DFT-r2SCAN gives ordered Hg0.5Zn0.5S [I-42d] a bulk elastic modulus of 68 GPa.